DFT results

r²SCAN run on Fe₃Co₃Ni (No. 107), (110) biaxial strain, ε = -2.4% finished: volume = 11.1 Å³/atom
r2SCAN+D3(BJ) run on AgTaI₆ (No. 12) finished: volume = 37.0 Å³/atom
SOGGA run on Ni₇Si (No. 225), uniaxially strained by +2.4% along [111] finished: volume = 10.4 Å³/atom
GGA-PBEsol run on NaNi₂In₂ (No. 12) finished: volume = 19.5 Å³/atom